Computed values

compound	symmetry	theory	remark	result	experimental value
Mn2Pd2SbTe	P-4m2	r2SCAN	-	largest atomic moment 4.30 μB; magnetisation 0.87 T; size of the spin polarisation at Fermi level 56 %; lead of parallel spins over the best other order 59 meV per magnetic atom	-
RbFeTe$_2$ (rubidium iron telluride)	I$\bar{4}$m2, no. 119	r2SCAN+rVV10	-	largest atomic moment 3.42 μB; magnetisation 0.00 T; lead of parallel spins over the best other order -377 meV per magnetic atom	-
LiMnTe$_2$ (lithium manganese telluride)	P3m1, no. 156	r2SCAN+rVV10	the magnetic order is undecided	largest atomic moment 4.19 μB; magnetisation 0.41 T; size of the spin polarisation at Fermi level 44 %; lead of parallel spins over the best other order 0.0 meV per magnetic atom	-
CrVO4-type titanium(III) orthophosphate	-	HSE06	-	largest atomic moment 0.69 μB; magnetisation 0.00 T; lead of parallel spins over the best other order -21 meV per magnetic atom	-
Ni$_2$Mn$_3$O$_8$ (nickel manganese oxide)	P6$_3$mc, no. 186	r2SCAN+U	the magnetic order is undecided	largest atomic moment 2.58 μB; magnetisation 0.00 T; lead of parallel spins over the best other order -31 meV per magnetic atom	-
AgCoF$_6$ (silver cobalt fluoride)	P$\bar{1}$, no. 2	r2SCAN+U	-	largest atomic moment 2.97 μB; magnetisation 0.00 T; lead of parallel spins over the best other order -3 meV per magnetic atom	-
SrCm$_2$O$_4$	Cmcm, no. 63	r2SCAN	-	largest atomic moment 6.28 μB; magnetisation 0.00 T; lead of parallel spins over the best other order -21 meV per magnetic atom	-
NaLaCo$_2$O$_6$ (sodium lanthanum cobalt oxide)	I222, no. 23	r2SCAN	-	largest atomic moment 2.02 μB; magnetisation 0.58 T; size of the spin polarisation at Fermi level 27 %; lead of parallel spins over the best other order 7 meV per magnetic atom	-
NaNiRuO$_4$ (sodium nickel ruthenium oxide)	P$\bar{1}$, no. 2	r2SCAN	the magnetic order is undecided	largest atomic moment 1.41 μB; magnetisation 0.00 T; lead of parallel spins over the best other order -124 meV per magnetic atom	-
TiV$_2$S$_4$ (titanium vanadium sulfide)	C2/m, no. 12	r2SCAN	-	largest atomic moment 1.92 μB; magnetisation 0.00 T; size of the spin polarisation at Fermi level 0.0 %	-
GdO(OH) (gadolinium oxide hydroxide)	R3m, no. 160	r2SCAN+rVV10	-	largest atomic moment 6.84 μB; magnetisation 0.00 T; lead of parallel spins over the best other order -4 meV per magnetic atom	-
CrSO$_5$H	C2/c, no. 15	PBE	-	largest atomic moment 2.33 μB; magnetisation 0.00 T; lead of parallel spins over the best other order -32 meV per magnetic atom	-
CeUO$_4$ (cerium uranium oxide)	R$\bar{3}$m, no. 166	r2SCAN+U	-	largest atomic moment 0.96 μB; magnetisation 0.00 T; lead of parallel spins over the best other order -1 meV per magnetic atom	-
VMnB$_2$ (vanadium manganese boride)	Cc, no. 9	r2SCAN	-	largest atomic moment 2.23 μB; magnetisation 0.65 T; size of the spin polarisation at Fermi level 33 %; lead of parallel spins over the best other order 35.6 meV per magnetic atom	-
EuMgAu	Pnma	PBE	-	largest atomic moment 6.78 μB; magnetisation 0.00 T; size of the spin polarisation at Fermi level 0.0 %; lead of parallel spins over the best other order -1 meV per magnetic atom	-
Li$_3$Ni$_4$MnO$_8$ (lithium nickel manganese oxide)	C2/m, no. 12	r2SCAN	the magnetic order is undecided	largest atomic moment 2.53 μB; magnetisation 0.00 T; size of the spin polarisation at Fermi level 100 %; lead of parallel spins over the best other order -75 meV per magnetic atom	-
ReKBr$_4$Cl$_2$	C2/c, no. 15	r2SCAN	-	largest atomic moment 1.33 μB; magnetisation 0.10 T; size of the spin polarisation at Fermi level 100 %; lead of parallel spins over the best other order 3 meV per magnetic atom	-
NiCs$_2$GeBr$_6$	P$\bar{6}$m2, no. 187	r2SCAN	-	largest atomic moment 1.56 μB; magnetisation 0.00 T; lead of parallel spins over the best other order -3 meV per magnetic atom	-
CsCr2NSe2	Pmm2	PBE	-	largest atomic moment 2.06 μB; magnetisation 0.00 T; lead of parallel spins over the best other order -116 meV per magnetic atom	-
Mn$_3$Co$_4$Sn intermetallic	Im$\bar{3}$m, no. 229	r2SCAN	-	largest atomic moment 3.23 μB; magnetisation 1.53 T; size of the spin polarisation at Fermi level 94 %; lead of parallel spins over the best other order 94 meV per magnetic atom	-
Ca$_2$CrNbO$_6$ (calcium chromium niobium oxide)	P2$_1$/c, no. 14	r2SCAN	-	largest atomic moment 2.35 μB; magnetisation 0.00 T; lead of parallel spins over the best other order -18 meV per magnetic atom	-
Gd$_2$Cl$_3$ (gadolinium sesquichloride)	C2/m, no. 12	r2SCAN	-	largest atomic moment 7.19 μB; magnetisation 0.00 T; lead of parallel spins over the best other order -65 meV per magnetic atom	Gd2Cl3 (phase not stated): ordered moment = 5.5 μB (single crystal, for Gd, Gd1 site (octahedra bases), not saturated at 14.5 K, neutron diffraction)
CoNi$_3$As$_4$ (cobalt nickel arsenide)	P6$_3$/mmc, no. 194	r2SCAN	-	largest atomic moment 0.46 μB; magnetisation 0.05 T; size of the spin polarisation at Fermi level 16 %; lead of parallel spins over the best other order 0.0 meV per magnetic atom	-
Fe$_3$Hg$_2$O$_2$F$_7$	C2/m, no. 12	r2SCAN+U	-	largest atomic moment 4.08 μB; magnetisation 0.00 T; lead of parallel spins over the best other order -138 meV per magnetic atom	-
Na$_2$TcCl$_6$ (sodium technetium chloride)	R$\bar{3}$, no. 148	r2SCAN+rVV10	-	largest atomic moment 2.06 μB; magnetisation 0.00 T; lead of parallel spins over the best other order -7.3 meV per magnetic atom	-
CsFeO3	P-1	r2SCAN+U	-	largest atomic moment 3.98 μB; magnetisation 0.34 T; lead of parallel spins over the best other order -24 meV per magnetic atom	-
KU2O6	P4/nmm	r2SCAN+U	the magnetic order is undecided	largest atomic moment 0.90 μB; magnetisation 0.08 T; lead of parallel spins over the best other order 0.0 meV per magnetic atom	-
AgMn$_2$GaSe$_4$ (silver manganese gallium selenide)	Pmn2$_1$, no. 31	r2SCAN+rVV10	-	largest atomic moment 4.22 μB; magnetisation 0.00 T; lead of parallel spins over the best other order -80 meV per magnetic atom	-
Mn2AsP	P-6m2	r2SCAN	-	largest atomic moment 3.35 μB; magnetisation 0.00 T; size of the spin polarisation at Fermi level 0.0 %; lead of parallel spins over the best other order -22 meV per magnetic atom	-
Ni$_3$MnO$_4$ (nickel manganese oxide)	I4/mmm, no. 139	r2SCAN+U	-	largest atomic moment 4.16 μB; magnetisation 0.00 T; lead of parallel spins over the best other order -87 meV per magnetic atom	-
FeCoPt$_2$ intermetallic	Imm2, no. 44	r2SCAN+rVV10	-	largest atomic moment 3.33 μB; magnetisation 1.26 T; size of the spin polarisation at Fermi level 49 %; lead of parallel spins over the best other order 83 meV per magnetic atom	-
GdAlSi$_2$ (gadolinium aluminum silicide)	P$\bar{3}$m1, no. 164	r2SCAN	-	largest atomic moment 7.09 μB; magnetisation 0.00 T; size of the spin polarisation at Fermi level 0.0 %; lead of parallel spins over the best other order -28 meV per magnetic atom	-